First-principles data

With PET-OMAD-S (machine-learned potential), we obtain for Sn3C2Ge (No. 119) (uniaxially strained by -2% along [110]) a volume per atom of 19.4 Å^3/atom.